wurtzite AlN (P63mc), Ge on Al's site next to a vacancy of Al, charge -1, spin 1/2, about Cs symmetry, nucleus: N with 3 Al at 1.79 to 1.80 Å, 3.4 Å from the atom with the most spin, mean of 2 alike; HSE06 hybrid DFT (remark: the sign means little, as η is near 1); quadrupole coupling eQVzz/h of ¹⁴N -0.49 MHz; field-gradient asymmetry η 0.99
hexagonal gallium mononitride, Au dopant on a Ga site, charge -1, spin 1/2, about C3v symmetry, nucleus: N with 3 Ga at 1.88 to 1.90 Å and 1 Au at 2.22 Å, 2.22 Å from the atom with the most spin, mean of 3 alike; r2SCAN on HSE06 geometries; quadrupole coupling eQVzz/h of ¹⁴N 0.60 MHz; net spin on the atom (in its Voronoi cell) 0.062 electrons